DFT results

Compound	Case	Functional	Remark	Result
reaction Ru(acac)3* + O* → Ru(acac)2* + CH3C(O)2CHC(CH3)O* on Ru(0001)	acac: acetylacetonate	r2SCAN+rVV10//rev-vdW-DF2	the same calculation in rev-vdW-DF2 missed its lab check; an adsorbed state has a lower form, perhaps behind a barrier; the saddle is only one stage's, and another may be higher; a lower minimum lies just before the saddle; DFT didn't follow the whole path	activation barrier with respect to the separately adsorbed reactants 1.01 eV
A-type La2O3	Y-for-La substitution, spin state with total moment 1 μB for defect charge +1 and 0 μB for defect charge 0	DD-r2SCAN	the host also self-traps holes; such values missed their lab check	vertical photoionisation energy for hole release from charge state +1 2.06 eV
amorphous indium gallium zinc oxide with an atomic ratio of In:Ga:Zn = 1:3:6	Zn atom (bonded to 4 O at 1.90 to 2.04 Å) (the lower in coupling of 2 such), melt-quench model no. 1, without defects	LAK on r2SCAN geometries	such values missed their lab check; a learned potential made the glass	⁶⁷Zn NMR quadrupolar coupling parameter C_Q 24.2 MHz
pristine W(110)	reaction HfCp(NMe2)3 → C11H22HfN3* + H* (by C-H scission; HfCp(NMe2)3 = (cyclopentadienyl)tris(dimethylamido)hafnium) at a full inhibitor layer of acetic acid (bound by AcOH → C2H3O2* + ½ H2; 7.4 per nm²), lateral cell area: 1.48 nm²	rev-vdW-DF2//r2SCAN+rVV10	not checked against measurements; from a constrained structure, not a true saddle; the inhibitors move aside, over an unknown barrier	apparent barrier (transition state vs. separated reactants) 3.95 eV; E_a from the adsorbed state 4.46 eV; shift of the transition-state energy by the inhibitor, inhibited less uninhibited surface, each at its best site 6.61 eV